Within SevenNet-l3i5 (machine-learned potential), Mg2HfSiAs4 (No. 82) is found to have a polycrystalline transverse sound velocity of 1.673 km s⁻¹ and a θD from elastic constants of 189.6 K. Within Stillinger-Weber (force field), Cd6Se2STe3 (No. 157) is found to have a polycrystalline transverse sound velocity of 2.091 km s⁻¹ and a θD from elastic constants of 222.7 K. Within PET-OMat-S (machine-learned potential), Fe2TaVO8 (No. 38) is found to have a polycrystalline transverse sound velocity of 2.966 km s⁻¹ and a θD from elastic constants of 418.3 K. Within Stillinger-Weber (force field), Cd4Zn2Te5S (P1) is found to have a polycrystalline transverse sound velocity of 1.979 km s⁻¹ and a θD from elastic constants of 211.4 K. NbW (No. 221) was studied in PBE, where its polycrystalline transverse sound velocity equals 2.441 km s⁻¹ and its θD from elastic constants equals 318.1 K. Mg2CdAg3 (No. 164) was studied in PET-MAD-S 1.6 (machine-learned potential), where its polycrystalline transverse sound velocity equals 1.889 km s⁻¹ and its θD from elastic constants equals 239.8 K. AlInGa2Zn2O8 (No. 12) was studied in PBEsol, where its polycrystalline transverse sound velocity equals 3.658 km s⁻¹ and its θD from elastic constants equals 551.4 K. SnGe2O6 (No. 5) was studied in SevenNet-0 (machine-learned potential), where its polycrystalline transverse sound velocity equals 1.968 km s⁻¹ and its θD from elastic constants equals 260.8 K. Within Stillinger-Weber (force field), CdHg5S6 (No. 157) is found to have a polycrystalline transverse sound velocity of 1.925 km s⁻¹ and a θD from elastic constants of 219.3 K. Within Stillinger-Weber (force field), Cd2Zn6S6TeSe (No. 6) is found to have a polycrystalline transverse sound velocity of 2.814 km s⁻¹ and a θD from elastic constants of 331.6 K. Within PET-MAD-S 1.6 (machine-learned potential), Ti4Ta2MoWSi8 (No. 38) is found to have a polycrystalline transverse sound velocity of 3.119 km s⁻¹ and a θD from elastic constants of 422.9 K. Within PET-OMat-S+D3(BJ) (machine-learned potential), CaYScTe2Se2 (P2/m) is found to have a polycrystalline transverse sound velocity of 2.376 km s⁻¹ and a θD from elastic constants of 256.4 K. ordered Hf0.5Zr0.5N (No. 123) was studied in r²SCAN, where its polycrystalline transverse sound velocity equals 3.963 km s⁻¹ and its θD from elastic constants equals 575.1 K. Pb3Sn2Se2S3 (C2/m) was studied in PET-OMat-S (machine-learned potential), where its polycrystalline transverse sound velocity equals 1.896 km s⁻¹ and its θD from elastic constants equals 208.7 K. Al2In2PAs3 (No. 25) was studied in PBE, where its polycrystalline transverse sound velocity equals 2.757 km s⁻¹ and its θD from elastic constants equals 310.0 K. Li2H4O2BrCl (No. 11) was studied in SevenNet-0 (machine-learned potential), where its polycrystalline transverse sound velocity equals 2.330 km s⁻¹ and its θD from elastic constants equals 334.9 K. Within r²SCAN, MgTaVO6 (Amm2) is found to have a polycrystalline transverse sound velocity of 2.268 km s⁻¹ and a θD from elastic constants of 304.0 K. Within PET-OMat-S (machine-learned potential), ordered Hf0.75Zr0.25N (No. 221) is found to have a polycrystalline transverse sound velocity of 3.336 km s⁻¹ and a θD from elastic constants of 486.1 K. Within r²SCAN, Ag2AlGaTe4 (No. 82) is found to have a polycrystalline transverse sound velocity of 1.793 km s⁻¹ and a θD from elastic constants of 191.2 K. BaCaPt3O8 (No. 160) was studied in PBE, where its polycrystalline transverse sound velocity equals 2.195 km s⁻¹ and its θD from elastic constants equals 297.9 K. Within PET-MAD-S 1.6 (machine-learned potential), CaZn2Cu3 (No. 65) is found to have a polycrystalline transverse sound velocity of 2.444 km s⁻¹ and a θD from elastic constants of 325.5 K. Within PET-OMat-S (machine-learned potential), ordered RuTe0.5Se1.5 (No. 4) is found to have a polycrystalline transverse sound velocity of 3.135 km s⁻¹ and a θD from elastic constants of 387.2 K. Ti4Fe5CoGa2 (No. 38) was studied in SevenNet-0 (machine-learned potential), where its polycrystalline transverse sound velocity equals 2.595 km s⁻¹ and its θD from elastic constants equals 368.3 K. Within MACE-MPA-0 (machine-learned potential), Na2Li2B2O5 (No. 1) is found to have a polycrystalline transverse sound velocity of 3.401 km s⁻¹ and a θD from elastic constants of 513.2 K. In2AlGaS6 (No. 146) was studied in r²SCAN, where its polycrystalline transverse sound velocity equals 2.742 km s⁻¹ and its θD from elastic constants equals 338.2 K. Within PET-OMAD-S (machine-learned potential), MgZn3Si4N8 (No. 1) is found to have a polycrystalline transverse sound velocity of 5.013 km s⁻¹ and a θD from elastic constants of 760.6 K. Within PBE, In2AlPAs2 (No. 156) is found to have a polycrystalline transverse sound velocity of 2.632 km s⁻¹ and a θD from elastic constants of 293.1 K. Within MACE-MPA-0 (machine-learned potential), Al3InSb3N (No. 160) is found to have a polycrystalline transverse sound velocity of 1.873 km s⁻¹ and a θD from elastic constants of 216.0 K. Within PBE, Li2TaNbO6 (No. 38) is found to have a polycrystalline transverse sound velocity of 2.181 km s⁻¹ and a θD from elastic constants of 300.8 K. Within PET-MAD-S 1.6 (machine-learned potential), La4MgZn3 (Im-3m) is found to have a polycrystalline transverse sound velocity of 1.555 km s⁻¹ and a θD from elastic constants of 172.2 K. Na3Y3Se5S (Cm) was studied in SevenNet-0 (machine-learned potential), where its polycrystalline transverse sound velocity equals 2.211 km s⁻¹ and its θD from elastic constants equals 248.5 K. TaNb2Si9C12 (No. 157) was studied in SevenNet-l3i5 (machine-learned potential), where its polycrystalline transverse sound velocity equals 4.394 km s⁻¹ and its θD from elastic constants equals 650.0 K.